Calculated properties

formula  symmetry  case  method  onset of strong absorption (10 per μm) [eV]  reflectance at 589 nm [%]  refractive index at 589 nm  extinction coefficient at 589 nm  refractive index at 193 nm  extinction coefficient at 193 nm
AgCNSe  Pnnm  -  PBEsol  3.237  18.17  2.485  0.051  1.794  0.957
LiZrPtGa  F-43m, cubic  -  rSCAN  2.058  52.43  6.176  0.658  1.355  2.888
Na2AlH5  P4/mmm, tetragonal  -  PBEsol  4.694  9.771  1.909  0.000  2.446  1.636
InSiTe3  P-31m, trigonal  -  rev-vdW-DF2  1.176  42.30  3.774  1.837  0.965  2.317
cubic inverse perovskite Ca3GeO  -  -  LAK  1.172  33.74  3.267  1.230  1.145  1.478
AgAlO2  P63/mmc  +1.2% biaxial strain in the (11-20) plane  r2SCAN  3.361  17.82  2.461  0.000  0.888  1.018
Ba3ZnO4  Amm2, orthorhombic  -  r2SCAN  3.985  12.71  2.108  0.009  1.743  0.950
Cu2SO3  P21/c, monoclinic  (010)-plane biaxial strain: -0.8%  HSE06  3.629  13.94  2.191  0.000  1.930  0.898
K2HfHF5  Amm2, orthorhombic  P = 8 GPa  MS1  6.176  5.919  1.643  0.000  2.186  0.509
H2Ca2O3  P-3m1  -  ωB97X  11.14  4.063  1.505  0.000  1.569  0.000
SrBi2O6  P-31m, trigonal  +3% strain along [11-20], no Poisson relaxation  mBJ  3.031  12.48  2.092  0.000  1.770  0.903
Ge3SeTe2  I4/mmm, tetragonal  -  revTPSS  0.589  75.52  3.532  6.097  1.597  2.256
ordered Cd0.25Zn0.75O  R-3m, rhombohedral  -  AK13  3.037  15.45  2.295  0.014  2.182  0.771
Al3BNP3  Cm, monoclinic  (010)-plane biaxial strain: +1%  mBEEF  2.929  26.89  3.149  0.119  2.228  2.642
HfZr3O8  I-42m  -0.75% biaxial strain in the (100) plane  PBEsol  4.497  17.65  2.449  0.000  2.688  0.997
LaAlSe2  Cm, monoclinic  P = 3 GPa  MS2  1.395  44.05  4.116  1.803  1.953  2.252